[r2SCAN meta-GGA] Ca₄OS₃ in Pmn2₁, #31: theoretical density = 2.248 g cm⁻³, average distance from each atom to its closest neighbor = 2.438 Å, length of lattice vector a = 9.065 Å, b = 7.891 Å, lattice parameter c = 5.629 Å, avg. 1NN shell distance (Ca site) = 2.319 Å
[r2SCAN meta-GGA] rubidium dibromoiodate in P6₃/mmc, #194: theoretical density = 2.821 g cm⁻³, average distance from each atom to its closest neighbor = 2.917 Å, length of lattice vector a = 5.595 Å, lattice parameter c = 16.16 Å, mean distance d_avg of the 6 nearest atoms from the Rb site = 3.487 Å [experiment: RbIBr2 (phase not stated): density = 3.84 g/cm³]
[DFT (PBEsol)] Ag₄TiTe₄ in I-42m, #121: theoretical density = 6.523 g cm⁻³, average distance from each atom to its closest neighbor = 2.699 Å, length of lattice vector a = 6.324 Å, lattice parameter c = 12.60 Å, mean distance d_avg of the 5 nearest atoms from the Te site = 2.726 Å
[r2SCAN meta-GGA] double perovskite strontium aluminum niobate, -1% equibiaxial strain in (001): theoretical density = 5.566 g cm⁻³, average distance from each atom to its closest neighbor = 2.072 Å, shortest bond length from O to its first coordination sphere = 1.886 Å, first-shell O bond distance (max.) = 1.991 Å, (001) out-of-plane strain = 0.758 %
[r2SCAN meta-GGA] HfFeS₂ in P-31m, #162 (remark: not the ground state): theoretical density = 7.594 g cm⁻³, average distance from each atom to its closest neighbor = 2.529 Å, length of lattice vector a = 6.002 Å, lattice parameter c = 6.276 Å, mean Hf–neighbor distance (6 nearest neighbors) = 2.549 Å, mean Fe–neighbor distance (6 nearest neighbors) = 2.536 Å
[r2SCAN meta-GGA] ordered HgSe₀.₂₅Te₀.₇₅ in I-42m, #121: theoretical density = 7.731 g cm⁻³, average distance from each atom to its closest neighbor = 2.754 Å, length of lattice vector a = 6.479 Å, lattice parameter c = 12.94 Å, mean distance d_avg of the 4 nearest atoms from the Hg site = 2.805 Å
[r2SCAN meta-GGA] calcium thioaluminate in Cccm, #66: theoretical density = 2.395 g cm⁻³, average distance from each atom to its closest neighbor = 2.358 Å, length of lattice vector a = 5.939 Å, b = 10.19 Å, lattice parameter c = 10.19 Å, mean S–neighbor distance (2 nearest neighbors) = 2.262 Å
[r2SCAN meta-GGA] RbKGaF₅ in Pmmm, #47: theoretical density = 3.382 g cm⁻³, average distance from each atom to its closest neighbor = 2.135 Å, length of lattice vector a = 3.880 Å, b = 5.894 Å, lattice parameter c = 6.211 Å, mean distance d_avg of the 6 nearest atoms from the Ga site = 1.892 Å
[r2SCAN meta-GGA] BeZnSe₂ in I-42d, #122: theoretical density = 4.880 g cm⁻³, average distance from each atom to its closest neighbor = 2.296 Å, length of lattice vector a = 5.434 Å, lattice parameter c = 10.71 Å, mean distance d_avg of the 4 nearest atoms from the Zn site = 2.444 Å
[r2SCAN meta-GGA] Ru2PtCuAl4 in C222: theoretical density = 8.650 g cm⁻³, average distance from each atom to its closest neighbor = 2.570 Å, length of lattice vector a = 5.156 Å, b = 8.152 Å, lattice parameter c = 5.194 Å, mean distance d_avg of the 14 nearest atoms from the Ru site = 2.783 Å
[r2SCAN meta-GGA] half-Heusler TaIrSn: theoretical density = 13.75 g cm⁻³, average distance from each atom to its closest neighbor = 2.682 Å, length of lattice vector a = 6.193 Å, mean distance d_avg of the 4 nearest atoms from the Sn site = 2.682 Å
[r2SCAN meta-GGA] CsKAgAs in Ama2, #40: theoretical density = 4.351 g cm⁻³, average distance from each atom to its closest neighbor = 3.054 Å, length of lattice vector a = 6.287 Å, b = 8.125 Å, lattice parameter c = 10.60 Å, mean Cs–neighbor distance (15 nearest neighbors) = 3.892 Å